Task: estimate the r²SCAN result for GaAl₄N₂P₃ (I-4m2, no. 119) (+0.8% isotropic strain within the (001) plane).
Answer: energy relative to the unstrained structure 1.097 meV/atom and mean in-plane stress (negative in compression) 1.385 GPa

Task: estimate the GAM result for In₅AlP₄Sb₂ (P3m1, no. 156) (uniaxial strain ∥ [1-100]: +1.5%, transverse dimensions constant).
Answer: energy relative to the unstrained structure 1.421 meV/atom and applied uniaxial stress (σ > 0 for tension) 1.155 GPa

Task: estimate the r²SCAN result for ordered In₁.₅Ga₀.₅S₁.₅Se₁.₅ (R3, no. 146) (-3% (0001) biaxial strain, out-of-plane dimension fixed).
Answer: energy relative to the unstrained structure 26.31 meV/atom and mean in-plane stress (negative in compression) -6.556 GPa

Task: estimate the r²SCAN result for ordered LiMg₀.₅Hg₀.₅F₃ (R3, no. 146) (ε_[0001] = +3%, uniaxial).
Answer: energy relative to the unstrained structure 1.924 meV/atom and applied uniaxial stress (σ > 0 for tension) 1.829 GPa

Q: What does r²SCAN give for ordered Mg₀.₂Zn₀.₈S₀.₈Se₀.₂ (R3m, no. 160) (+3% (0001) biaxial strain, out-of-plane dimension fixed)?
A: The energy relative to the unstrained structure is 18.50 meV/atom and the mean in-plane stress (negative in compression) is 4.448 GPa.

Q: What does r²SCAN give for wurtzite InN (P63mc) (+4.5% shear strain between [1-100] and [0001])?
A: The energy relative to the unstrained structure is 5.011 meV/atom and the shear stress component is 2.273 GPa.

Q: What does GAM give for Mg₃Zn₃S₂Te₃Se (Cm, no. 8) (uniaxial strain ∥ [010]: +2%, transverse dimensions constant)?
A: The energy relative to the unstrained structure is 2.205 meV/atom and the applied uniaxial stress (σ > 0 for tension) is 1.348 GPa.

Task: estimate the PET-MAD-S 1.6+D3(BJ) (machine-learned potential) result for β-GaS (P63/mmc) (+3.6% shear strain between [1-100] and [0001]).
Answer: energy relative to the unstrained structure 0.658 meV/atom and shear stress component 0.251 GPa